Computed values

PBEsol+U+V predicts that MnCrSe2Br in Pnma (element: Cr) has an average Hubbard interaction ⟨U⟩ by the linear-response (LR) method of 6.58 eV, an average intersite interaction V with the ligands from linear-response theory of 0.38 eV and a d character of the VBM (PBEsol+U+V) of 5 %.